Calculated properties

We ran hybrid DFT (HSE06) on a Zn atom occupying a Ge lattice site in rutile GeO₂ (P4₂/mnm) (lowest-energy configuration for each charge state) (remark: the supercell may bias an open shell's anisotropy; not checked against measurements) and found that its ΔE_form at ε_vol = -1.5% (hydrostatic), q = -1, EF at VBM is 133 meV, its ΔE_form at ε_vol = +1.5% (hydrostatic), q = -1, EF at VBM is -132 meV, its strain-induced shift in formation energy under -2% in-plane biaxial strain on (001), q = -1, EF = E_VBM is 300 meV, its strain-induced shift in formation energy under +2% in-plane biaxial strain on (001), q = -1, EF = E_VBM is -258 meV, its strain-induced shift in formation energy for charge state q = -1 with EF at the valence band maximum, uniaxial stress along [100], ε = -1% is 43 meV and its strain-induced shift in formation energy for charge state q = -1 with EF at the valence band maximum, uniaxial stress along [100], ε = +1% is -34 meV.

When an O atom (bonded to 2 In and 2 Zn; 2.63 Å from the defect) at an O vacancy (charge +2; the missing O was bonded to 4 In; nearest metals In at 2.2 Å, In at 2.5 Å, In at 2.6 Å, In at 2.6 Å and Zn at 2.9 Å) in amorphous InZnO_x (In/Zn = 1/3) is calculated with DFT (r2SCAN) (remark: not checked against measurements; a learned potential made the glass; without the cell's charged background, about 0.2 eV higher per unit of positive charge; with the core hole its sign may differ), the initial-state chemical shift of the O 1s binding energy from its mean in the defect-free film is -0.06 eV and the defect-induced initial-state shift in the O 1s binding energy of the same atom is 0.55 eV.